Calculated properties

crystal & case & method & remark & result \\
\hline
H-covered Si(001)-(2×1) with rebonded SB step edges, apart from the reacting sites & reaction SbCl3(g) → SbCl2* + Cl* (dissociative adsorption) at two neighbouring rebonded atoms at a step's foot (bare Si and bare Si), 4.73 nm² slab cell & r2SCAN+rVV10 & this method missed its lab check on barriers; no saddle was found & activation barrier (from the start of the path) 0.00 eV \\
amorphous SiO2 surface bearing 1.4 free OH groups per square nanometer & etch step (*O)3SiF + H2O(g) → (*O)2SiF(OH) + *OH (H2O breaking the Si-O back bond), site: Si, initial bonds: F 1.58 Å, O 1.62 Å, O 1.64 Å, O 1.66 Å, bond broken: 1.66 Å, cell area: 1.45 nm² & rev-vdW-DF2//r2SCAN+rVV10 & r2SCAN+rVV10 missed its lab check on barriers; a higher saddle may lie on the way; one patch of a glass that a learned potential made; one site of one small amorphous model; the surface is metastable, as it has a lower form & activation barrier (from the adsorbed state) 0.72 eV; transition-state energy (relative to the separated reactants) 0.03 eV; reverse barrier 1.49 eV \\
amorphous HfO2 substrate (OH density 6.7/nm²) after the Ru(EtCp)2 precursor chemisorbs on O-H* and loses one ligand as EtCpH to leave O-Ru(EtCp)* & reaction Ru(EtCp)* + H2 → RuH(EtCp)* + H* (with that H on an atom that held the fragment), lateral cell area: 1.19 nm² & rev-vdW-DF2//r2SCAN+rVV10 & not checked against measurements; one patch of a glass that a learned potential made; the adsorbed molecule has a nearly broken bond; the reference surface relaxed to a lower form & activation barrier (from the adsorbed state) 0.75 eV \\
otherwise clean Ge(001)-2×1, strained by −3.0% in its plane & reaction SiH2* → SiH* + H* (decomposition of an adsorbed fragment; the group's H moves to a surface Ge atom that is two bonds from its site) bridging the two atoms of one dimer (Ge and Ge), 2.41 nm² cell & RPBE//r2SCAN+rVV10 & r2SCAN+rVV10 missed its lab check on barriers; the surface rearranged as it relaxed & activation barrier 1.42 eV; reverse barrier 0.86 eV \\
Si0.5Ge0.5(100) 2×1 with a single F bonded to each dimer atom & etch step H(g) → H (on its neighbour Si), with the surface's Ge-Si parted (the first reaction of H• near the Ge-Si dimer bond of (*Si)2(*SiF)GeF), starting geometry around one Si atom: Si-F bond of 1.59 Å, Si-Ge bonds of 2.38, 2.39 and 2.46 Å, in a cell of 1.22 nm² & r2SCAN+rVV10 & this method missed its lab check on barriers; another bond may react more easily; no saddle was found; one random arrangement of the alloy; semilocal DFT tends to lower or remove radicals' barriers & activation barrier (from the start of the path) 0.00 eV \\
beta-Si3N4 (0001) with 6.0 OH and 6.0 NH groups per nm² & reaction O-H* + Mo(NtBu)2(NMe2)2 → O-Mo(NtBu)(NHtBu)(NMe2)2* (Mo(NtBu)2(NMe2)2 = bis(tert-butylimido)bis(dimethylamido)molybdenum), lateral cell area: 1.50 nm² & ωB97M-V//r2SCAN+rVV10 & r2SCAN+rVV10 missed its lab check on barriers; a lower path may exist; the slab has a lower form & activation barrier (from the adsorbed state) 0.69 eV; transition-state energy (relative to the separated reactants) -0.42 eV \\
H-precovered 4H-SiC(000-1) surface with bilayer steps, bare only where the reaction needs open sites & reaction CH3* + H* → CH2* + H2(g) (elimination from an adsorbed fragment; the group's H leaves with the other site's H, and its C atom bonds to that site) at an atom of a step's edge and a top atom bonded to it (Si-CH3 and C-H), 2.62 nm² slab cell & RPBE//r2SCAN+rVV10 & not checked against measurements & activation barrier 4.40 eV; reverse barrier (from the adsorbed products) 1.46 eV \\
pristine (100) surface of TiN & reaction ZnEt2 → C4H9Zn* + H* (by C-H scission, with the H going to the surface's N; ZnEt2 = diethylzinc), lateral cell area: 1.16 nm² & rev-vdW-DF2//r2SCAN+rVV10 & r2SCAN+rVV10 missed its lab check on barriers & activation barrier (from the adsorbed state) 1.35 eV; transition-state energy (relative to the separated reactants) 0.43 eV \\